DFT results

HSE06 predicts that AsLi6Sb [P-6m2] has a calculated smallest direct gap of 2.224 eV and a hole mass (harmonic mean over directions) of 0.407 m_e.

r2SCAN predicts that intermetallic PdNi6Au3Sn2 [P-3m1] has a density of 12.66 g/cm³, a mean distance to the nearest neighbour of 2.598 Å, a lattice constant a of 4.297 Å, a lattice constant c of 10.56 Å and a mean distance from the Au site to its first shell of neighbours of 2.771 Å.

LDA (VWN) gives intermetallic AuZn2 [Immm] (on the lattice of AuAg2) (remark: doubtful) a mean Fermi velocity of 11.83 10⁵ m/s.

PET-OMat-S (machine-learned potential) predicts that AlC2Mo3 MAX phase (on the lattice of Mo3GaC2) has an elastic constant C44 of 130.9 GPa, a Poisson's ratio (Hill average) of 0.275, a longitudinal speed of sound in a polycrystal of 6.830 km/s, a transverse speed of sound in a polycrystal of 3.807 km/s and an elastic Debye temperature of 544.5 K.

r2SCAN predicts that intermetallic TaW2Mo13 [P4/mmm] has a volume of 15.8 Å³/atom.

HISS gives SnReS4 [C2/m] (at 6 GPa) a net moment of 0.26 μB/atom.

HSE06 gives yttrium nickel aluminum germanide (Y2Ni4AlGe3) [P-4m2] (+3% uniaxial strain along [100], other dimensions held) a calculated band gap of 0.00 eV.

PET-OMat-S (machine-learned potential) gives tantalum niobium tungsten carbide (TaNbW2C3) [R3m] (remark: without LO-TO splitting) a top optical phonon of 664 cm-1.

LDA gives thallium antimonide (TlSb2) [P6/mmm] a density of states within about 0.2 eV of the Fermi level of 0.494 states/eV per atom.

PBEsol+DMFT predicts that intermetallic Fe3Pt2 [P-3m1] (on the lattice of Fe3Ni2) has a largest lasting moment of a d shell in the paramagnet of 2.015 μB and a largest instantaneous moment of a d shell of 2.477 μB.

PBEsol gives FrCs3H4O4 [P1] (P1 order with 40% unlike pairs) a volume of 17.8 Å³/atom.

PET-OMat-S+D3(BJ) (machine-learned potential) predicts that Al2SSe [R3m] has a shear modulus (Hill average) of 18.66 GPa, a Young's modulus (Hill average) of 46.57 GPa, an elastic constant C11 of 98.98 GPa, an elastic constant C12 of 29.34 GPa, an elastic constant C13 of 10.05 GPa and an elastic constant C33 of 30.80 GPa.